Relaxed structures from a DFT study of the ligand transfer F* + AlCl(CH3)2 → CH3* + AlFCl(CH3), which hands CH3 to a top Zn atom (originally bonded to 5 F; already with 1 CH3 in place of as many F) on ZnF2(110)

They can include metastable forms and reference structures, such as a clean host or a free molecule. Learned potentials proposed many of the starting structures, and made any amorphous part.

A slab (AlC3ClF95H9Zn48), relaxed in r2SCAN+rVV10 with the first 40 atoms held:
157
Lattice="13.2354 0 0 6.6177 12.4841 0 0 0 25" pbc="T T F"
F 0.038 0 6
F 6.654 0 6
F 6.655 3.121 6
F 13.273 3.121 6
F 6.655 6.242 6
F 13.272 6.242 6
F 6.656 9.364 6
F 13.272 9.363 6
F 4.474 1.561 6.997
F 11.092 1.561 6.997
F 4.474 4.682 6.997
F 11.091 4.682 6.997
F 4.474 7.803 6.997
F 11.091 7.803 6.997
F 11.091 10.924 6.997
F 17.709 10.924 6.997
Zn 6.56 1.561 7.133
Zn 13.178 1.561 7.133
Zn 6.56 4.682 7.133
Zn 13.178 4.682 7.133
Zn 6.56 7.803 7.133
Zn 13.178 7.803 7.133
Zn 6.56 10.924 7.133
Zn 13.178 10.924 7.133
F 2.024 1.561 7.246
F 8.642 1.561 7.245
F 8.642 4.682 7.246
F 15.259 4.682 7.246
F 8.642 7.803 7.246
F 15.259 7.803 7.245
F 8.642 10.924 7.246
F 15.259 10.924 7.246
Zn 3.267 0 7.311
Zn 9.885 0 7.311
Zn 3.267 3.121 7.311
Zn 9.884 3.121 7.311
Zn 9.884 6.242 7.311
Zn 16.502 6.242 7.311
Zn 9.884 9.363 7.311
Zn 16.502 9.363 7.311
F 13.086 3.136 8.549
F 6.463 6.261 8.546
F 13.084 9.351 8.549
F 13.07 12.477 8.545
F 19.684 12.469 8.528
F 6.47 3.123 8.553
F 13.086 6.247 8.563
F 6.463 9.362 8.556
F 3.373 3.157 9.267
F 10.016 3.173 9.266
F 3.384 6.252 9.294
F 9.979 6.255 9.319
F 9.981 9.312 9.276
F 16.647 9.327 9.271
F 9.992 12.471 9.256
F 16.669 12.476 9.252
F 7.934 1.538 10.416
F 1.321 1.566 10.364
F 14.564 10.935 10.391
Zn 13.228 0.03 10.487
Zn 3.305 1.567 10.529
Zn 9.919 1.572 10.508
Zn 13.231 3.128 10.534
F 7.94 4.666 10.451
F 14.549 4.711 10.514
Zn 6.608 6.211 10.507
F 14.553 7.793 10.513
Zn 6.602 9.361 10.539
Zn 13.233 9.377 10.524
F 7.901 10.915 10.488
Zn 9.914 10.91 10.521
Zn 16.547 10.92 10.526
Zn 13.227 12.478 10.549
F 5.286 1.542 10.628
F 11.91 1.568 10.602
Zn 6.616 3.104 10.56
Zn 3.305 4.706 10.636
F 5.288 4.659 10.617
Zn 13.214 6.251 10.56
F 7.909 7.816 10.56
Zn 16.542 7.774 10.636
F 11.901 10.927 10.631
Zn 9.916 4.726 10.694
F 11.914 4.696 10.693
F 5.312 7.816 10.717
Zn 9.921 7.762 10.693
F 11.917 7.809 10.689
F 18.551 10.924 10.703
F 3.223 3.085 11.84
F 9.834 3.062 11.822
F 9.789 9.416 11.837
F 16.5 9.403 11.835
F 9.809 12.481 11.831
F 16.493 12.473 11.835
F 3.314 6.247 11.975
F 9.822 6.254 12.051
F 0.147 0.129 12.479
F 13.406 3.032 12.515
F 6.709 6.121 12.481
F 13.407 9.485 12.498
F 6.701 3.046 12.552
F 13.329 6.245 12.618
F 13.369 12.469 12.55
F 6.646 9.41 12.697
F 11.286 7.947 13.636
F 11.298 4.537 13.687
Zn 6.678 7.645 13.727
Zn 6.676 11.082 13.718
Zn 3.323 0.009 13.785
Zn 3.367 3.11 13.797
Zn 9.981 3.082 13.783
Zn 13.27 7.878 13.824
F 15.319 7.858 13.843
Zn 9.977 9.374 13.796
Zn 16.567 9.366 13.788
Zn 16.591 12.467 13.79
F 4.583 1.534 13.877
F 11.231 1.507 13.916
F 8.688 4.515 13.945
F 4.61 4.633 13.864
Zn 13.283 4.624 13.852
F 15.311 4.605 13.937
F 4.681 7.929 13.927
F 11.168 10.953 13.949
Zn 6.673 1.539 13.991
Zn 13.294 1.593 14.029
Zn 6.678 4.6 14.028
Zn 3.367 6.239 14.037
Zn 13.279 10.944 13.98
F 17.891 10.895 13.956
F 8.759 1.517 14.095
F 2.126 1.557 14.149
F 8.543 8.116 14.097
F 8.669 10.95 14.059
F 15.402 10.929 14.123
Zn 10.016 6.202 14.191
F 6.597 6.263 15.046
F 13.183 3.161 15.118
F 13.229 9.346 15.068
F 6.606 12.424 15.072
F 13.22 12.469 15.136
F 6.551 3.059 15.169
F 13.471 6.258 15.243
C 10.194 6.378 16.124
Cl 16.451 6.39 16.315
H 10.653 7.33 16.401
H 10.821 5.576 16.521
H 9.211 6.314 16.593
Al 14.198 6.248 16.908
H 14.469 3.69 17.148
H 14.023 8.804 17.255
C 14.013 4.498 17.722
C 13.78 7.905 17.822
H 12.967 4.221 17.883
H 12.716 7.96 18.071
H 14.492 4.517 18.706
H 14.327 7.948 18.769
